Simulation summary

a learned potential, on a structure that the potential relaxed and DFT didn't gives Li3Rh2 [P63/mmc] an equilibrium volume V0 from ML force field relaxation only (no DFT relaxation) of 13.79 Å³/atom, a formation energy from a machine-learning potential on its own relaxed structure without DFT relaxation of -0.082 eV atom⁻¹ and a MLIP energy above competing phases (MLIP-relaxed structure, no DFT relaxation) of 17 meV atom⁻¹. DFT (r2SCAN) predicts that vanadium chromium silicide (VCr2Si6) [I4/mmm] has an average volume per atom of 11.9 Å³/atom. DFT (r2SCAN) gives indium chloride (InCl3) [C2/m] a theoretical minimum direct energy gap of 4.30 eV. DFT (r2SCAN) gives ZrAuIn intermetallic [F-43m] an average volume per atom of 22.5 Å³/atom. DFT (r2SCAN) predicts that copper rhenium oxide (Cu2Re3O9) [P6/mmm] has a max. atomic moment of 0.52 Bohr magnetons, a μ_0M_s of 0.00 T, an absolute spin polarisation at the Fermi level of 0.00 % and an energy gain of the FM state over the most stable alternative spin configuration of -19 meV per magnetic atom. DFT (r2SCAN) predicts that RbKHfTaON3 [R3m] has a total magnetic moment per atom of 0.00 μ_B/atom. r2SCAN+rVV10 predicts that In7Se2S7 [P3m1] has a shear modulus of 17 GPa and a Young's modulus of 45 GPa. HSE06 with spin-orbit coupling where it matters, at 300 K predicts that Cd3Te2S [Cmc21] has a m*_DOS,h (HSE06) of 1.01 m_e and a HSE06 electron DOS mass of 0.12 m_e.